When the I-loss channel forming SiHClI⁻ in DEA to gaseous SiHClI2 is calculated with PBE0-D3(BJ)//ωB97X-D3(BJ) (remark: not checked against measurements), the thermodynamic threshold (T = 0 K) is 0.55 eV.
We ran RPBE-D3//r2SCAN+rVV10 on hydroxylated monoclinic ZrO2(001) (7.5 bridging OH per nm²) with adsorbed AlCl3 (coverage 0.93 per nm², intact) (remark: not checked against measurements) and found that its adsorption energy using one-half the total energy of free Al2Cl6 as the zero is -1.53 eV.
When tricarbonyl(cycloheptatriene)molybdenum adsorbed on a full inhibitor layer of acetic acid (bound by AcOH → C2H3O2* + ½ H2; 7.4 per nm²) on bare (110) face of tungsten (1.48 nm² cell) is calculated with optB88-vdW//r2SCAN+rVV10 (remark: not checked against measurements), the adsorption energy for molecular (undissociated) adsorption, negative if favorable is -0.78 eV.
When a regular Si-O bond near the boundary between an amorphous SiO2 layer and its amorphous InGaZnO4 underlayer (model 2) (0.8 Å into the amorphous SiO2 from interface 2, total charge 0, reaction: Si-O + H2O → Si-OH + H-O) is calculated with RPBE (remark: one path at one site in one model; an end point may not be fully relaxed; not checked against measurements), the ΔE_IS vs. neutral site + H2O(g) is 0.66 eV.
When N on O's site in bixbyite In2O3 (Ia-3) (neutral, 1 unpaired electron, 1e20 defects/cm³) is calculated with r2SCAN + T-matrix and Boltzmann transport (remark: this method missed its lab check; leaves out scattering by the defect's spin or reorientation), the lattice thermal conductivity at 300 K with defect scattering from the mass difference only is 13.4 W/m-K and the κ_L (300 K, defect IFC perturbation only) is 12.6 W/m-K.
We ran rev-vdW-DF2 on the reaction Ta(HN(CH3)2)(N(CH3)2)4N* → Ta(N(CH3)2)4N* + HN(CH3)2* on N-terminated ε-TaN(10-11) and found that its Ta-N separation at the saddle point for the dissociating bond is 2.97 Å, its abs(ν_imag) at the TS, rigid slab is 69 cm-1, its q_Bader(ads) at the TS is -1.09 e and its zero-point vibrational energy correction to the forward reaction barrier is 0.04 eV.
We ran r²SCAN on an O vacancy in amorphous Ga-Zn oxide (Ga:Zn = 1:5) (150-atom sample no. 5) (remark: a learned potential made the glass; not checked against measurements; the RPA puts such levels lower in energy) and found that its trap depth below E_C of the (+2/0) level, with the energetically preferred site taken for each charge is -0.15 eV.
When the reaction Al(NMe2)* + 2 F* → Al vacancy + AlF2(NMe2)(g) at a top Al atom (originally bonded to 2 O and 2 F) on amorphous Al2O3 with 7.2×10¹⁴ F atoms/cm² (1.11 nm² cell) is calculated with rev-vdW-DF2//r2SCAN+rVV10 (remark: not checked against measurements; one patch of a glass that a learned potential made; the surface is metastable, as it has a lower form), the etch product desorption energy is 2.67 eV.
When Y in place of Hf paired with a vacancy of O at the 180° domain wall on (100) in polar orthorhombic (Pca21) HfO2 (with the tetragonal pattern kept and the polar layers in register, charge +1, defect at (0, 0, 0) and (0.25, -0.25, 0.25) of the non-polar parent's cell, 3-fold O site, one defect per 51 Å² of wall) is calculated with r2SCAN+rVV10 (remark: the defect changes its form as the wall passes), the distance from Y to its nearest bonded neighbour at the lowest-energy domain-wall site is 2.20 Å, the Bader charge on Y at the lowest-energy domain-wall site is 2.24 e, the shortest bond length of Y in the energetically favoured domain is 2.10 Å and the net atomic charge of Y from Bader analysis, preferred domain is 2.22 e.
When HfCl4 adsorbed on pristine (110) surface of NiAl (0.92 nm² cell) is calculated with rev-vdW-DF2//r2SCAN+rVV10 (remark: not checked against measurements), the adsorption energy for molecular (undissociated) adsorption, negative if favorable is -1.38 eV.
When a complex of an As dopant on a Ge site and a Ge-site vacancy in tetragonal germanium(IV) oxide (in its lowest form at each charge) is calculated with HSE (remark: not checked against measurements), the defect relaxation volume in charge state -2 at E_F = E_VBM is 5.0 Å^3 and the V_rel (q = -2, E_F = CBM) is -11.9 Å^3.
We ran r2SCAN on PBEsol geometries on B randomly substituted for Si in nickel monosilicide (Pnma) (3.1 per 100 lattice sites, or 6% of the Si sites) and found that its density of states at the Fermi level is 0.26 states/(eV atom).
When the gas-phase ion-pair formation e⁻ + CoH(chd) → CoH⁻ + chd⁺ + e⁻ (chd: 1,3-cyclohexadiene) is calculated with PBE0-D3(BJ)//ωB97X-D3(BJ) (remark: not checked against measurements; a ground state's spin is unsure), the thermodynamic threshold (T = 0 K) is 8.88 eV.
When interstitial Cr in In4AsP3 (P-43m) (an ordered alloy) is calculated with r2SCAN+rVV10 with HSE06 band edges (remark: a lower state may be missing; a further charge may be stable), the lowest thermodynamically stable charge state is 0.00 e.
When the reaction B-N + NH3 → B-NH2 + H-N of one molecule with one B-N bond in amorphous SiBCN network in which 8% of the atoms are hydrogen (simulation cell Si28B24N54C8H10) (at one 1.46 Å bond picked for a low transition state, with the attacked B bonded to 1 N and 2 C, and the leaving N to 1 B and 2 Si at angles of 98° and 130° to the bond, in the product) is calculated with r2SCAN+rVV10 (remark: the glass is a bond-switching model; the attacked bond doesn't fully break), the distance of the departing nitrogen atom from the attacked boron atom is 1.64 Å, the distance of the molecule's nitrogen atom from the attacked boron atom is 1.50 Å, the interatomic distance between the reacting molecule's N and the migrating H is 2.31 Å and the internuclear distance r from the migrating H to the leaving-group N is 1.03 Å.
We ran HSE on a Cu dopant on a Hf site in monoclinic hafnium(IV) oxide (P21/c) (net spin 2 μB at charge -1 and 1 μB at charge -2, in a metastable form at charge -2) (remark: the spin is unsure; such barriers missed their lab check, and real ones can be far lower) and found that its ΔE_b for e⁻ capture (Marcus), initial charge state -1 is 2.49 eV.
We ran PBEsol ΔSCF on r2SCAN+rVV10 geometries on a surface Ru atom (bonded to 2 H and 9 Ru; level with the adsorbate-free surface's top heavy atom; one of 3 alike) beside reacted Ti(NMe2)4 (turned into C8H25N4Ti (with H from the slab, with no bond to the surface)) on H_fcc/Ru(0001) at θ_H = 1 (coverage 0.99 per nm²) (remark: its lab check passed, but had no case like this; other products may be lower) and found that its Ru 3d5/2 core-level binding energy relative to E_F (calibrated against one experimental peak) is 279.72 eV and its E_B(Ru 3d5/2) − E_B(substrate Ru 3d5/2) is -0.27 eV.
When the gas-phase dissociation HfCl2(NMe2)2⁺ → HfCl(NMe2)2⁺ + Cl is calculated with ωB97M-V//ωB97X-D3(BJ) (remark: not checked against measurements), the ΔE_diss(0 K) is 3.60 eV.
We ran r²SCAN on an O atom (bonded to 4 In at 2.14 to 2.35 Å) in amorphous In-Ga oxide (In:Ga = 3:1) (defect-free, quenched sample 4) (remark: such values missed their lab check; a learned potential made the glass) and found that its ¹⁷O quadrupolar coupling constant C_Q is 2.92 MHz and its electric-field-gradient (EFG) asymmetry η is 0.85.
When a rock-salt MgO supercell with 2 of its 16 Mg atoms replaced by Be (one quasi-random cell, (001) film clamped to the lattice of TiN, space group P1) is calculated with r2SCAN+rVV10 (remark: not checked against measurements), the CN_eff(Mg) is 5.8, the largest Mg displacement magnitude u_max from ideal positions is 0.14 Å and the largest O displacement magnitude u_max from ideal positions is 0.21 Å.
When gaseous Co(CO)(NO)(N2) (name: carbonyl(dinitrogen)(nitrosyl)cobalt) is calculated with binary-encounter-Bethe (BEB) theory on Hartree-Fock orbitals with an ωB97M-V threshold (remark: not checked against measurements; its ionization threshold is unsure; Hartree-Fock's electronic state may differ from DFT's; spin-contaminated), the σ_ion (total, electron impact, 50 eV) is 8.58 Å², the σ_ion (total, electron impact, 70 eV) is 9.85 Å², the σ_ion (total, electron impact, 100 eV) is 10.3 Å², the σ_ion (total, electron impact, 200 eV) is 9.29 Å², the σ_ion (total, electron impact, 500 eV) is 6.10 Å² and the σ_ion (total, electron impact, 1000 eV) is 3.89 Å².
When Ge(100) slab with F surface coverage of 12.5 atoms per square nanometre, built from the bare p(2×2) surface with buckled dimers (1.28 nm² cell) is calculated with r2SCAN+rVV10 (remark: a rebuilt layer, which a real surface needn't reach), the N_broken (back bonds, per cell) is 4.
When B4 Mg2 Ru5 (Pbam) (r2SCAN structure, axes c < a < b) is calculated with r²SCAN, the average carrier speed at the Fermi level is 3.61 ×10⁵ m/s.
When an N atom (bonded to 3 Si at 1.69 to 1.76 Å; 1.6 Å into the amorphous Si3N4 from the interface at the N face (000-1) of Al0.25Ga0.75N) in a stack of Si3N4 on polar-face Al0.25Ga0.75N is calculated with PBEsol ΔSCF on HSE06 geometries (remark: atoms' shifts narrowly missed their lab check; one small model of the interface; includes this model's interface dipole), the N 1s chemical shift from the average binding energy in the bulk-like region of the Al0.25Ga0.75N is 0.19 eV, the initial-state shift ΔE_B of the N 1s level relative to its mean in the interior of the Al0.25Ga0.75N is -0.49 eV and the core-hole screening contribution to the N 1s shift with respect to the average line in the interior of the Al0.25Ga0.75N is 0.68 eV.